Within r2SCAN with HSE06 band edges + a hydrogenic model with r2SCAN's band mass, a Be_Ge center in tetragonal GeSi3 (space group #115) (ordered alloy, under the most favorable growth conditions for the defect, Δμ_Be = 0 eV and Δμ_Ge = 0 eV relative to the elemental phases) (remark: not checked against measurements) is found to have an energy of formation for net charge 0 with the electron chemical potential at the VBM of 2.66 eV and an energy of formation for net charge -1 with the electron chemical potential at the VBM of 2.69 eV.
a two-atom system of uncharged Zn and Ge in free space (lowest-lying state found, central collision (b = 0), energy in the centre-of-mass frame) was studied in scalar-relativistic LDA (remark: not checked against measurements), where its minimum interatomic separation R_min in a collision at 1 eV equals 1.796 Å, its minimum interatomic separation R_min in a collision at 3 eV equals 1.677 Å, its minimum interatomic separation R_min in a collision at 10 eV equals 1.475 Å, its minimum interatomic separation R_min in a collision at 30 eV equals 1.249 Å, its minimum interatomic separation R_min in a collision at 100 eV equals 1.000 Å and its minimum interatomic separation R_min in a collision at 300 eV equals 0.792 Å.
the aqueous cleavage of the Si-O bond of SiF3-OSO2OH (a cluster model of SiO2 in sulfuric acid) by F⁻ (associative alternative to the lowest reaction path identified, at 1 M etchant with 3 more explicit waters) was studied in LC-ωPBE-D3(BJ)/SMD//B3LYP-D4 (remark: this method missed its lab check), where its Gibbs energy of activation at 25 °C taken as the largest increase from the reactants or any preceding minimum equals 25.7 kJ mol⁻¹.
The band of the symmetric N-H stretch of weakly hydrogen-bonded NH2 bonded to Al (4 modes per cell) at the reacting site after the step N-H* + MoO2Cl2 → N-MoO2Cl* + HCl on (10-10) face of AlN whose topmost Al atoms each carry one NH2 and whose topmost N atoms each carry one H (lateral cell size 0.9 nm²) was studied in r2SCAN+rVV10 (remark: not checked against measurements; the product may have lower forms), where its IR intensity per cell with the field normal to the surface equals 12 km/mol.
Within r2SCAN+rVV10, the reaction [C2H3O2]* + Ti(NMe2)4 → NMe2* + [C2H3O2]Ti(NMe2)3 (Ti(NMe2)4 = tetrakis(dimethylamido)titanium) at a full inhibitor layer of acetic acid (bound by AcOH + OH* → C2H3O2* + H2O; 3.4 per nm²), less one molecule per cell, on amorphous SiO2 with 4.1 OH per nm² (1.45 nm² cell) (remark: not checked against measurements; one patch of a glass that a learned potential made; the slab has a lower form) is found to have an energy of the adsorbed products relative to the separated reactants of -1.38 eV.
Within B2GP-PLYP-D3(BJ)//ωB97X-D3(BJ), the gas-phase dissociative electron attachment e⁻ + Si(CH2Ph)F3 → Si(CH2Ph)F2⁻ + F (remark: not checked against measurements) is found to have a thermodynamic energy threshold E_thr at 0 K of 5.09 eV.
Within RPBE//r2SCAN+rVV10, the reaction Ru(dmpd)2 → Ru(dmpd)* + dmpd* (with further changes of bonds; Ru(dmpd)2 = bis(2,4-dimethylpentadienyl)ruthenium) on clean TiSi2(001) with the C54 structure (lateral cell area: 1.57 nm²) (remark: not checked against measurements; other bonds change too; the slab has a lower form) is found to have a ΔEr for forming the adsorbed products from the non-interacting reactants, with the surface annealed of -0.71 eV.
acid hydrolysis of the Si–N bond in the silicon nitride cluster model Si(NHSiH3)2F-NHSiH3 by H3O⁺ in aqueous solution (associative pathway, 3 additional explicit waters, etchant concentration 1 mol/L) was studied in r2SCAN-D4/SMD//B3LYP-D4 (remark: this method missed its lab check; ωB97M-V's Si-N barriers are far below those from measured etch rates), where its Gibbs energy of activation at 25 °C taken as the largest increase from the reactants or any preceding minimum equals 48.4 kJ mol⁻¹ and its log10 of the pseudo-first-order Eyring rate constant per bond in s⁻¹ at 25 °C and 1 mol/L etchant equals 4.3.
O-vacancy defect in an a-Ga-Zn-O film composition of Ga:Zn = 2:1 (atomic) (model 1 (168 atoms/cell)) was studied in r2SCAN + transition-state theory (remark: a learned potential made the glass; not checked against measurements), where its log D (base 10, D in cm²/s) for the +2 charge state at 100 °C equals -27.1, its log D (base 10, D in cm²/s) for the +2 charge state at 200 °C equals -21.7, its log D (base 10, D in cm²/s) for the +2 charge state at 300 °C equals -18.1 and its log D (base 10, D in cm²/s) for the +2 charge state at 400 °C equals -15.6.
Within r2SCAN+rVV10, one Au atom on free-standing monolayer 1T-HfSe2 with two Se vacancies, one in each face and as close as they can be (remark: not checked against measurements; the empty opening is metastable; leaving the opening costs more) is found to have an energy barrier for passing through the monolayer from the landing site of 0.88 eV.
the gas-phase dissociative electron attachment e⁻ + SiMe2(OH)2 → SiMe2(OH) + OH⁻ was studied in B2GP-PLYP-D3(BJ)//ωB97X-D3(BJ) (remark: not checked against measurements), where its thermodynamic energy threshold E_thr at 0 K equals 3.95 eV.
Within RPBE + defect scattering theory, Cl on Al's site in Al8Mo3 (space group C2/m) (the 4i Al site whose nearest neighbor is Al at 2.68 Å, cell with β = 101°) (remark: not checked against measurements; only the initial slope, as a whole at.% may add far less; may not be converged with the cell's size) is found to have a Tr(Δρ0)/(3c) (c → 0) of 14300 μΩ cm per at.%.
Within transition-state theory on r2SCAN+rVV10, the reaction Ru(dmbd)(CO)3 → Ru(dmbd)(CO)3* (between the inhibitors; Ru(dmbd)(CO)3 = tricarbonyl(2,3-dimethylbutadiene)ruthenium) at a full inhibitor layer of acetylacetone (enol) (bound by Hacac → C5H7O2* + ½ H2; 2.5 per nm²), less one molecule per cell, on clean Ru(0001) surface (1.57 nm² surface unit cell, gas-phase pressure of 10 Pa) (remark: not checked against measurements; from a constrained structure, not a true saddle; the top may be a constrained point on the way into the layer; with estimated vibrations) is found to have a log10 A (s⁻¹), reaction from the adsorbed state, 250 °C of 13.5 and a base-10 logarithm of the unimolecular rate constant from the adsorbed state in s⁻¹ at 250 °C of 8.0.
Within rev-vdW-DF2, the reaction CoCp(CO)2* → Co(cyclo[CCHCHCHCH])(CO)2* + H* on Si-terminated CoSi2(111) precovered with 1.3 Co(Cp) per nm² (1.49 nm² cell) is found to have a breaking C-H bond distance at the TS of 1.72 Å, a magnitude of the TS imaginary frequency with the slab atoms held fixed of 793 cm^-1, a total net Bader charge of the adsorbed species in the TS geometry of -2.38 e and a zero-point energy correction to the forward activation energy of -0.23 eV.
Within r2SCAN+rVV10, a 5-layer stack of MoS2 in AbA CaC BcB CbC BcB stacking (anion positions in capital letters, lowest atomic plane first) is found to have a separation of the closest atomic planes of layers 1 and 2 (numbered bottom to top) of 3.099 Å, a separation of the closest atomic planes of layers 2 and 3 (numbered bottom to top) of 3.090 Å, a separation of the closest atomic planes of layers 3 and 4 (numbered bottom to top) of 3.111 Å and a separation of the closest atomic planes of layers 4 and 5 (numbered bottom to top) of 3.119 Å.
The (401) facet of cubic aluminum (space group #225) (unreconstructed (100) vicinal) was studied in PBEsol (remark: not checked against measurements), where its surface energy per unit area equals 1.18 J m-2. In experiments on Al (Fm-3m), the mean surface energy is 0.98 J/m².